DFT results

- a-InGaZnO (In:Ga:Zn = 3:2:1), In atom (with a share of the trapped electrons; neighbours O at 2.16, 2.20, 2.24, 2.32 and 2.55 Å; nearest metal In at 2.94 Å; 1.67 Å from the defect) at an O vacancy with one H 2.4 Å away (charge -1; as H on metal; the missing O was bonded to 1 In, 1 Ga and 2 Zn; the metals nearest to the vacant site are In at 1.7 Å, In at 1.9 Å, Ga at 2.5 Å, In at 2.5 Å and In at 3.4 Å): HSE06 on r2SCAN geometries (remark: such values missed their lab check, which had only other elements; a learned potential made the glass; it may ionize in a larger cell; metals trap two of the electrons, and in HSE06 such forms are almost never as stable as charge +1) quadrupole coupling C_Q of ¹¹⁵In 158 MHz, field-gradient asymmetry η 0.76
- amorphous In-Ga oxide (In:Ga = 1:2), In atom (bonded to 6 O; to 7 O without the defect; 2.28 Å from the defect) at an O vacancy (charge +2; the missing O was bonded to 3 In and 1 Ga; nearest metals Ga at 2.3 Å, In at 2.3 Å, In at 2.4 Å, In at 2.7 Å and Ga at 2.9 Å): HSE06 on r2SCAN geometries (remark: such values missed their lab check, which had only other elements; a learned potential made the glass) quadrupole coupling C_Q of ¹¹⁵In 119 MHz
- amorphous In-Ga oxide (In:Ga = 1:1), In atom (bonded to 5 O; 3.81 Å from the defect) at an O vacancy (charge 0; the missing O was bonded to 1 In and 2 Ga; nearest metals Ga at 1.4 Å, In at 1.9 Å, Ga at 2.2 Å, In at 3.6 Å and Ga at 3.7 Å): LAK on r2SCAN geometries (remark: such values missed their lab check, which had only other elements; a learned potential made the glass) quadrupole coupling C_Q of ¹¹⁵In 206 MHz
- a-In-Ga-O (cation ratio In:Ga = 2:1), In atom (bonded to 6 O; 3.99 Å from the defect) at interstitial H (charge +1; as a hydroxyl; nearest metals In at 2.3 Å, In at 2.5 Å, In at 2.8 Å, In at 2.8 Å and In at 2.8 Å): LAK on r2SCAN geometries (remark: such values missed their lab check, which had only other elements; a learned potential made the glass) quadrupole coupling C_Q of ¹¹⁵In 187 MHz
- a-In-Zn-O (cation ratio In:Zn = 5:1), In atom (bonded to 6 O; 3.15 Å from the defect) at an O vacancy holding two H (charge +2; as one H on metal and a hydroxyl; the missing O was bonded to 3 In; nearest metals In at 1.9 Å, In at 2.2 Å, In at 2.7 Å, In at 3.1 Å and In at 3.3 Å): r²SCAN (remark: such values missed their lab check, which had only other elements; a learned potential made the glass) quadrupole coupling C_Q of ¹¹⁵In 90 MHz, field-gradient asymmetry η 0.46
- amorphous form of In$_{2}$O$_{3}$, In atom (bonded to 6 O; 3.91 Å from the defect) at an O vacancy holding one H (charge -1; as H on metal; the missing O was bonded to 3 In; nearest metals In at 1.7 Å, In at 1.9 Å, In at 2.2 Å, In at 3.3 Å and In at 3.7 Å): LAK on r2SCAN geometries (remark: such values missed their lab check, which had only other elements; a learned potential made the glass; the structure isn't a minimum in HSE06; it may ionize in a larger cell; metals trap two of the electrons, and in HSE06 such forms are almost never as stable as charge +1) quadrupole coupling C_Q of ¹¹⁵In 261 MHz
- amorphous In-Zn oxide (In:Zn = 2:1), In atom (bonded to 6 O; 2.97 Å from the defect) at interstitial H (charge -1; as H on metal; nearest metals In at 1.9 Å, In at 2.0 Å, Zn at 2.5 Å, Zn at 2.8 Å and In at 3.0 Å): HSE06 on r2SCAN geometries (remark: such values missed their lab check, which had only other elements; a learned potential made the glass; usually not the lowest form at this charge) quadrupole coupling C_Q of ¹¹⁵In 214 MHz
- a-In-Zn-O (cation ratio In:Zn = 1:2), In atom (bonded to 6 O; 3.71 Å from the defect) at interstitial H (charge -1; as H on metal; nearest metals Zn at 1.6 Å, Zn at 1.7 Å, In at 2.8 Å, Zn at 2.8 Å and Zn at 3.3 Å): LAK on r2SCAN geometries (remark: such values missed their lab check, which had only other elements; a learned potential made the glass; usually not the lowest form at this charge) quadrupole coupling C_Q of ¹¹⁵In 198 MHz
- a-InGaZnO (In:Ga:Zn = 1:4:1), In atom (with a share of the trapped electrons; neighbours O at 2.10, 2.14, 2.25, 2.34 and 2.59 Å; nearest metal Ga at 2.91 Å; 1.86 Å from the defect) at an O vacancy with one H 2.6 Å away (charge -1; as H on metal; the missing O was bonded to 1 In and 2 Ga; the metals nearest to the vacant site are Ga at 1.4 Å, In at 1.9 Å, Ga at 2.1 Å, Zn at 3.1 Å and Ga at 3.4 Å): HSE06 on r2SCAN geometries (remark: such values missed their lab check, which had only other elements; a learned potential made the glass; metals trap two of the electrons, and in HSE06 such forms are almost never as stable as charge +1) quadrupole coupling C_Q of ¹¹⁵In -195 MHz, field-gradient asymmetry η 0.50
- a-InGaZnO (In:Ga:Zn = 2:1:1), In atom (bonded to 6 O; 3.76 Å from the defect) at interstitial H (charge -1; as a hydroxyl; nearest metals In at 2.4 Å, Ga at 2.5 Å, In at 2.8 Å, In at 2.8 Å and In at 3.2 Å): LAK on r2SCAN geometries (remark: such values missed their lab check, which had only other elements; a learned potential made the glass; it may ionize in a larger cell; metals trap two of the electrons, and in HSE06 such forms are almost never as stable as charge +1; includes a lasting rearrangement of the glass) quadrupole coupling C_Q of ¹¹⁵In -199 MHz
- amorphous In-Ga-Zn oxide (In:Ga:Zn = 5:1:6), In atom (with a share of the trapped electrons; neighbours O at 2.15, 2.18, 2.20, 2.27 and 2.31 Å; nearest metal Zn at 2.62 Å; 2.53 Å from the defect) at interstitial H (charge -1; as a hydroxyl; nearest metals Ga at 2.4 Å, In at 2.5 Å, Ga at 2.5 Å, Zn at 2.6 Å and Zn at 2.6 Å): r²SCAN (remark: such values missed their lab check, which had only other elements; a learned potential made the glass; it may ionize in a larger cell; metals trap two of the electrons, and in HSE06 such forms are almost never as stable as charge +1; includes a lasting rearrangement of the glass) quadrupole coupling C_Q of ¹¹⁵In -166 MHz, field-gradient asymmetry η 0.51
- amorphous In-Zn oxide (In:Zn = 1:1), In atom (bonded to 6 O; 2.90 Å from the defect) at interstitial H (charge +1; as a hydroxyl; nearest metals Zn at 2.2 Å, In at 2.6 Å, In at 2.7 Å, In at 2.7 Å and In at 2.9 Å): LAK on r2SCAN geometries (remark: such values missed their lab check, which had only other elements; a learned potential made the glass; the sign means little, as η is near 1) quadrupole coupling C_Q of ¹¹⁵In 110 MHz